At the DD-RSH-CAM level, Al2SiSe (I-42d) (in the Al2SiTe lattice) shows a calculated smallest direct gap of 1.830 eV.
At the DFT-HSE06 level, ordered PbS0.25Se0.5Te0.25 (P2/m) shows a formation energy of -0.5 eV/atom.
At the PET-OMat-S (machine-learned potential) level, GaYSc2N4 (C2/m) shows a bulk modulus of 174 GPa.
At the DFT-PBEsol level, ordered TiPtSn0.75Si0.25 (Pmm2) (remark: doubtful) shows a hole mass (harmonic mean over directions) of 0.801 m_e.